DFT results

Al2SbP (P-6m2) was studied in HSE06, where its calculated electronic band gap equals 0.00 eV.
GeBiSbSe4 (Cm) was studied in optB88-vdW, where its effective mass of electrons equals 0.31 mₑ.
Na2CoGe2O6 (Fdd2) was studied in PBE+U, where its average volume per atom equals 14.5 Å^3/atom.
In experiments on unstrained GeO2 (hexagonal, quartz type, P3121), the band gap is 6.6 eV. α-quartz germania (P3121) (uniaxial strain ε = +1.5% along [11-20]) was studied in mBJ, where its calculated electronic band gap equals 5.64 eV.
An isolated sheet of Zn2In2O5 was studied in PBEsol, where its mean nearest-neighbor separation equals 2.122 Å, its vertical height h between the lowest and highest atoms equals 9.369 Å, its unit-cell edge length a equals 3.210 Å and its mean distance between the zinc site and the 6 closest atoms equals 2.187 Å.
Within MACE-MPA-0+D3(BJ) (machine-learned potential), ScPb2NbO6 (Pmm2) (uniaxial strain ε = +1% along [010]) is found to have an average volume per atom of 14.1 Å^3/atom.
CdHg5Te6 (Pm) was studied in AM05, where its average volume per atom equals 35.0 Å^3/atom.
Eu5CuPb3 (P63/mcm) was studied in PBE+U, where its total magnetic moment per atom equals 4.00 Bohr magnetons per atom.
Within PET-OMat-S (machine-learned potential), rhombohedral lanthanum gallate (uniaxial strain ε = +1.5% along [0001]) is found to have an E_strain of 2.009 meV/atom and a tension-positive uniaxial stress of 3.461 GPa.
Within MACE-MPA-0 (machine-learned potential), RuCo (P3m1) is found to have an average volume per atom of 12.6 Å^3/atom.
In2SeS (R3m) was studied in PBE+D3(BJ), where its bulk modulus K equals 28 GPa.
Within PBEsol, HfSnO4 (Cmmm) (+2.4% biaxial strain in the (001) plane) (remark: without LO-TO splitting) is found to have a top zone-centre optical mode of 720 cm^-1.
Within PBE, Co2Cu2AlGaAs2 (Pm) (biaxial ε_∥ = -1.2%, (100) plane) is found to have a calculated electronic band gap of 0.00 eV.
Sn2PbSi (P21/m) was studied in optB86b-vdW, where its near-Fermi-level density of states (DOS, window half-width ≈ 0.2 eV) equals 0.112 states/eV per atom.
Within PBE+U, Co3Sb4O6F6 (I-43m) is found to have a largest local spin magnetic moment μ_spin of 2.770 μ_B.
Within PBEsol, Ag2CoSnS4 (Fmm2) is found to have an average volume per atom of 21.4 Å^3/atom.